Simulation summary

Calculations on a Ga vacancy near the interface of Si3N4 on the polar faces of Al0.25Ga0.75N (0.7 Å into the Al0.25Ga0.75N from interface 1, the metal face, (0001), of Al0.25Ga0.75N against Si3N4, site bonded to 4 N) with HSE06 (remark: one site in one model; a metastable level; includes a wider rearrangement of the stack; not converged with the cell's size; this method missed its lab check) yield an ε(+3/+2) − E_VBM, Al0.25Ga0.75N of 1.10 eV, an E_C − E_t (+3/+2, Al0.25Ga0.75N) of 2.62 eV, a (+3/+2) charge transition level above the VBM of amorphous Si3N4 of 0.36 eV and a depth of the (+3/+2) defect level below the conduction band edge of amorphous Si3N4 of 4.09 eV.
Calculations on N replacing O near the interface between an Al2O3 overlayer and Al0.25Ga0.75N(0001) (2.9 Å into amorphous Al2O3 from interface 2 (N face, (000-1), of Al0.25Ga0.75N), site bonded to 3 Al) with r²SCAN (remark: one site in one model; not converged with the cell's size; its depth differs with its charge; the same calculation in HSE06 missed its lab check) yield an ε(+2/0) − E_VBM, Al0.25Ga0.75N of 0.34 eV.
Calculations on an O vacancy near the interface of SiO2 on the polar faces of Al0.25Ga0.75N (1.4 Å into the amorphous SiO2 from interface 2, the N face, (000-1), of Al0.25Ga0.75N against SiO2, at a site bonded to 2 Si) with TASK (remark: one site in one model; a metastable level in HSE06; the same calculation in HSE06 missed its lab check) yield an ε(+1/0) − E_VBM, Al0.25Ga0.75N of 1.02 eV.